First-principles data

Sc6InSn (P4/mmm)
functional: r2SCAN
real part of the dielectric function at 633 nm: -2.3
imaginary permittivity ε″ at 633 nm: 16

Ta₄SiB (P4/mcc, tetragonal)
functional: r2SCAN
real part of the dielectric function at 633 nm: 6.0
imaginary permittivity ε″ at 633 nm: 24

ZnAgCu (P4/nmm, tetragonal)
functional: r2SCAN
real part of the dielectric function at 633 nm: -19
imaginary permittivity ε″ at 633 nm: 3.1

ZnAgRuLa₂ (P2₁/m, monoclinic)
functional: r2SCAN
real part of the dielectric function at 633 nm: -1.7
imaginary permittivity ε″ at 633 nm: 22

PtMgLa (Pnma, orthorhombic)
functional: r2SCAN
real part of the dielectric function at 633 nm: -4.0
imaginary permittivity ε″ at 633 nm: 16

Al₂TaTi₃C₂ (P3m1, trigonal)
functional: r2SCAN
real part of the dielectric function at 633 nm: 4.7
imaginary permittivity ε″ at 633 nm: 15

B2 PbS
functional: r2SCAN
real part of the dielectric function at 633 nm: 19
imaginary permittivity ε″ at 633 nm: 6.1

Rh₄Ba₂Si₅ (Cmcm, orthorhombic)
functional: r2SCAN
real part of the dielectric function at 633 nm: 7.5
imaginary permittivity ε″ at 633 nm: 20

Pt₅Mg₄Sc (P4/mmm, tetragonal)
functional: r2SCAN
real part of the dielectric function at 633 nm: -13
imaginary permittivity ε″ at 633 nm: 16

Cu₂NiLa (Cmcm, orthorhombic)
functional: r2SCAN
real part of the dielectric function at 633 nm: 0.42
imaginary permittivity ε″ at 633 nm: 17

Ba3In4Ge2 (C2/m)
functional: r2SCAN
real part of the dielectric function at 633 nm: 3.8
imaginary permittivity ε″ at 633 nm: 17

In₃PdCa₂ (P6₃/mmc, hexagonal)
functional: r2SCAN
real part of the dielectric function at 633 nm: -7.9
imaginary permittivity ε″ at 633 nm: 13